Computed values

| crystal | space group | functional | result |
|---|---|---|---|
| AgGa$_{4}$Te$_{7}$ | Pmn2$_{1}$, #31 | r2SCAN+rVV10 | hole effective mass along a 0.25 m_e; m*$_{h}$,∥c 8.2 m_e; hole eff. mass (b direction) 42 m_e |
| zinc nitride fluoride | Pna2$_{1}$, #33 | DFT-r2SCAN | hole effective mass along a 2.0 m_e; hole eff. mass (b direction) 8.1 m_e; m*$_{h}$,∥c 8.2 m_e |
| LaLiO$_{4}$Ti | P4/nmm, #129 | DFT-r2SCAN | hole effective mass in the ab plane 4.0 m_e; m*$_{h}$,∥c 32 m_e |
| Rb3K3CdBr8 | R-3m | r2SCAN+rVV10 | hole effective mass in the ab plane 11 m_e; m*$_{h}$,∥c 20 m_e |
| AgCl$_{6}$Li$_{2}$Na$_{3}$ | C2/m, #12 | DFT-r2SCAN | m$_{h}$* at 4° from [101] 2.2 m_e; hole eff. mass (b direction) 6.6 m_e; m$_{h}$* at 4° from [10$\bar{1}$] 41 m_e |
| Al$_{2}$H$_{8}$Mn$_{9}$O$_{32}$Si$_{8}$ | P$\bar{1}$, #2 | r2SCAN+U | m$_{h}$* (3° from b) 17 m_e |
| DyMoO4F | P21/c | DFT-r2SCAN | m$_{h}$* at 20° from [101] 2.2 m_e; hole eff. mass (b direction) 2.8 m_e; m$_{h}$* at 5° from [10$\bar{1}$] 24 m_e |
| Cu7PSe6 | Pna21 | DFT-r2SCAN | hole eff. mass (b direction) 2.1 m_e; m*$_{h}$,∥c 2.5 m_e; hole effective mass along a 2.9 m_e |
| C4H7ON | P-1 | r2SCAN+rVV10 | m$_{h}$* at 15° from [11$\bar{1}$] 4.0 m_e; hole effective mass at 20° from the normal to the ac plane 9.6 m_e; m$_{h}$* at 14° from [101] 22 m_e |
| boron sulfide | R$\bar{3}$c, #167 | r2SCAN+rVV10 | hole effective mass in the ab plane 0.56 m_e; m*$_{h}$,∥c 6.7 m_e |
| CsLiS | P4/nmm, #129 | r2SCAN+rVV10 | hole effective mass in the ab plane 1.2 m_e; m*$_{h}$,∥c 10 m_e |
| CoMgMn$_{3}$O$_{8}$ | R$\bar{3}$m, #166 | r2SCAN+U | hole effective mass in the ab plane 2.7 m_e; m*$_{h}$,∥c 34 m_e |
| Sr5Nb4O15 | P-3m1 | DFT-r2SCAN | hole effective mass in the ab plane 2.7 m_e; m*$_{h}$,∥c 6.2 m_e |
| DyP5 | P21/m | DFT-r2SCAN | hole effective mass at 12° from the a axis 0.52 m_e; hole eff. mass (b direction) 0.68 m_e; hole effective mass m$_{h}$* at 12° from the (001) normal 1.6 m_e |
| KAuI6 | P-1 | r2SCAN+rVV10 | m$_{h}$* at 14° from [10$\bar{1}$] 0.96 m_e; m$_{h}$* at 28° from [111] 1.6 m_e; m$_{h}$* at 14° from [1$\bar{1}$1] 3.3 m_e |
| SnSr$_{4}$Te$_{5}$ | I4, #79 | r2SCAN+rVV10 | hole effective mass in the ab plane 5.5 m_e; m*$_{h}$,∥c 0.19 m_e |
| BaO$_{8}$P$_{2}$Sn | P$\bar{3}$, #147 | DFT-r2SCAN | hole effective mass in the ab plane 2.7 m_e; m*$_{h}$,∥c 1.6 m_e |
| AtFeO$_{6}$Ra | P312, #149 | r2SCAN+U | hole effective mass in the ab plane 7.9 m_e; m*$_{h}$,∥c 10 m_e |
| rubidium monofluorophosphate | Pnma, #62 | DFT-r2SCAN | hole eff. mass (b direction) 3.5 m_e; m*$_{h}$,∥c 4.5 m_e; hole effective mass along a 43 m_e |
| C$_{11}$H$_{9}$Cl$_{2}$N$_{3}$O$_{5}$ | P$\bar{1}$, #2 | r2SCAN+rVV10 | m$_{h}$* at 15° from [101] 32 m_e |
| K$_{3}$NaO$_{8}$Os$_{2}$ | P$\bar{3}$m1, #164 | DFT-r2SCAN | hole effective mass in the ab plane 9.5 m_e; m*$_{h}$,∥c 41 m_e |
| Ga2CrCl8 | C2/m | r2SCAN+U+rVV10 | hole effective mass along a 5.3 m_e; hole eff. mass (b direction) 18 m_e |
| SbAsF8 | P21/m | r2SCAN+rVV10 | hole effective mass m$_{h}$* at 15° from the (001) normal 1.7 m_e; hole eff. mass (b direction) 6.2 m_e; hole effective mass at 15° from the a axis 7.0 m_e |
| Cs$_{2}$F$_{6}$Rh | I4/mmm, #139 | DFT-r2SCAN | hole effective mass in the ab plane 38 m_e; m*$_{h}$,∥c 48 m_e |